First-principles data

Mo (space group Im-3m), Si substituting for Mo, 1 in 32; HSE12s; density of states N(E) averaged over approximately EF ± 0.4 eV 0.450 states/eV per atom
tetragonal Ti2Al (space group I4/mmm, #139), aluminum-site zinc (Zn_Al), 1/9 substitution; DFT-HSE06; substitutional energy 0.34 eV
FeRh6Pt (space group P4/mmm), Os substituting for Fe, 1 in 4; DFT-r2SCAN; density of states N(E) averaged over approximately EF ± 0.4 eV 1.177 states/eV per atom; spin polarisation of the electronic states near the Fermi level 1.64 %; net μ_spin per cell 3.867 μB; maximum local spin moment 3.407 μB
rhombohedral Na2ScO6I (11-20) (space group R-3, #148), film thickness 8.2 Å; DFT-r2SCAN; ionisation energy 6.50 eV
FePd2Cu, (100)-oriented film, t_film ≈ 8 Å, surface ∥ parent {110}_tet, Ni replacing the outermost Cu; HISS (remark: doubtful: the cells may be in different spin or electronic states, so their differences needn't come from the stated change); net magnetization 1.11 μB/atom
hexagonal Co5Cu (11-20) (space group P-6m2, #187), film thickness 7.4 Å; DFT-PBEsol; surface energy γ 2.79 J/m²
orthorhombic ZrPd2Cu (100) (space group Pmmn, #59), film thickness 9.1 Å; HISS+SOC; electron work function 4.29 eV
rhombohedral In3Te4 (space group R-3m, #166), indium-site gadolinium (Gd_In) (site 1 of 2), 1/12 substitution; r2SCAN+D3(BJ) (remark: doubtful); density of states N(E) averaged over approximately EF ± 0.4 eV 0.242 states/eV per atom
tetragonal chromium nitride (CrN) (space group I4/mmm, #139), chromium-site titanium (Ti_Cr), 1/16 substitution; DFT-PBEsol (remark: doubtful: the moment doesn't fit the electron count, so bands are partly filled on this k-mesh); density of states N(E) averaged over approximately EF ± 0.4 eV 0.418 states/eV per atom; spin polarisation of the electronic states near the Fermi level 0.71 %; net μ_spin per cell 2.995 μB; maximum local spin moment 2.107 μB
monoclinic Sc5SeS5 (100) (space group C2/m, #12), film thickness 10.9 Å; DFT-PBEsol; surface energy γ 1.60 J/m²
Zr2Zn2GaAl, (11-20) film, about 8 Å thick, with Mg for the outermost Al; DFT-r2SCAN; density of states N(E) averaged over approximately EF ± 0.2 eV 0.590 states/eV per atom
tetragonal TiNb4Ge3 (101) (space group I4/mcm, #140), film thickness 9.0 Å; DFT-HSE06; density of states N(E) averaged over approximately EF ± 0.2 eV 0.412 states/eV per atom